compound; theory; remark; result
single Hf adatom at a densely packed step edge of V(110); transition-state theory on PBEsol; the same calculation in r2SCAN+rVV10 missed its lab check on barriers; "rate per path of hopping on the terrace (25 °C) 2.6e+10 s⁻¹; rate per path of hopping on the terrace (100 °C) 5.8e+10 s⁻¹"
a single Cu adatom at an A step (with a square microfacet) of Pd(111); transition-state theory on PBEsol; "the same calculation in r2SCAN+rVV10 missed its lab check on barriers; only a scale, as the barrier is under 3 kT"; "rate per path of hopping on the terrace (250 °C) 1.4e+11 s⁻¹; rate per path of hopping on the terrace (400 °C) 2.6e+11 s⁻¹"